Simulation summary

Zn8S3Se3Te2 [No. 156], V_Zn^{×} (site 4 of 8), 48-atom cell, μi = μi(pure element) by DFT (r2SCAN) => defect formation energy 3.25 eV
CuTi10Sb5 [No. 5], V_Ti^{×} (6-fold site), 32-atom cell, μi = μi(pure element) by SevenNet-l3i5 (machine-learned potential) => defect formation energy 1.17 eV
PbIn2F4, V_Pb^{×} in a sheet, 28-atom cell, μi = μi(pure element) by vdW-DF2 (remark: doubtful: it includes the strain energy of another functional's geometry) => defect formation energy 4.48 eV
Hg6SSe2Te3 [No. 1], V_Te^{×} (site 1 of 3), 36-atom cell, μi = μi(pure element) by SevenNet-l3i5 (machine-learned potential) => defect formation energy 1.24 eV
SnCdK2 [No. 63], Cd_i^{×}, 32-atom cell, μi = μi(pure element) by DFT-PBEsol => defect formation energy 1.01 eV
CdZn2Te3 [No. 36], V_Zn^{×}, 36-atom cell, μi = μi(pure element) by r²SCAN+D3(BJ) (remark: doubtful: it includes the strain energy of another functional's geometry) => defect formation energy 2.69 eV
Al3Ga4Ag [No. 2], V_Al^{×} (10-fold site), 32-atom cell, μi = μi(pure element) by MS1 (remark: doubtful: it includes the strain energy of another functional's geometry) => defect formation energy 0.26 eV
AuRbF6 [No. 148], F_i^{×}, 24-atom cell, μi = μi(pure element) by SevenNet-0 (machine-learned potential) => defect formation energy 0.81 eV
AlAu [No. 129], V_Au^{×}, 32-atom supercell, Al-rich conditions by hybrid DFT (HSE06) (remark: doubtful: it includes the strain energy of another functional's geometry) => defect formation energy 0.52 eV
CsCl-type PdCa [No. 221], H_i^{×}, 32-atom supercell, Ca-rich conditions by DFT-PBEsol => defect formation energy -0.63 eV
Sn3GeSi [No. 8], V_Sn^{×} (site 3 of 6), 30-atom cell, μi = μi(pure element) by hybrid DFT (HSE06) (remark: doubtful: it includes the strain energy of another functional's geometry) => defect formation energy 2.84 eV
TiZrSi2Se2 [No. 99], V_Zr^{×}, 48-atom cell, μi = μi(pure element) by DFT (r2SCAN) => defect formation energy 4.86 eV
TaNb4VN6 [R3], neutral Nb vacancy (site 2 of 2), 48-atom cell, from the pure elements by hybrid DFT (HSE06) (remark: doubtful: it includes the strain energy of another functional's geometry) => defect formation energy 3.15 eV
Ga3Ni4Ge [No. 146], Ge_Ni^{×} (next to 6 Ga, 1 Ge and 6 Ni), 32-atom cell, μi = μi(pure element) by r²SCAN+rVV10 => defect formation energy 3.06 eV
AlZr2Mg [No. 123], Al_Mg^{×}, 36-atom cell, μi = μi(pure element) by optB88-vdW (remark: doubtful: it includes the strain energy of another functional's geometry) => defect formation energy -0.77 eV
In4AlP4Sb [Cm], neutral In vacancy (site 1 of 4), 30-atom cell, from the pure elements by DFT (LDA) (remark: doubtful: it includes the strain energy of another functional's geometry) => defect formation energy 4.18 eV
Ba2SiSSe3 [P21/m], neutral Se vacancy (site 2 of 2), 28-atom cell, from the pure elements by PBEsol+D3(BJ) (remark: doubtful: it includes the strain energy of another functional's geometry) => defect formation energy 2.61 eV
Y8As3Te4Se [No. 166], V_Te^{×} (site 2 of 2), 32-atom cell, μi = μi(pure element) by DFT (r2SCAN) => defect formation energy 3.94 eV
Pd2Ca6Ge [No. 157], C_i^{×}, 27-atom cell, μi = μi(pure element) by PET-MAD-S 1.6 (machine-learned potential) => defect formation energy 0.93 eV
Ni6In2BiSb [P-6m2], neutral In vacancy, 30-atom cell, from the pure elements by DFT-PBEsol (remark: doubtful) => defect formation energy 2.99 eV
CaScPt2Ga2 [P-3m1], neutral Pt-on-Ga antisite, 36-atom cell, from the pure elements by PET-OMAD-S (machine-learned potential) => defect formation energy 0.43 eV
Ga3Pt4MgSr2 [No. 115], Pt_Mg^{×}, 40-atom cell, μi = μi(pure element) by DFT-PBEsol => defect formation energy 0.69 eV
copper indium sulfide [No. 160], V_S^{×} (next to 1 Cu and 3 In), 28-atom cell, μi = μi(pure element) by DFT (LDA) (remark: doubtful: it includes the strain energy of another functional's geometry) => defect formation energy 2.44 eV
AlAuPd4 [No. 12], V_Au^{×}, 36-atom cell, μi = μi(pure element) by r²SCAN+SOC (remark: doubtful: it includes the strain energy of another functional's geometry) => defect formation energy 1.54 eV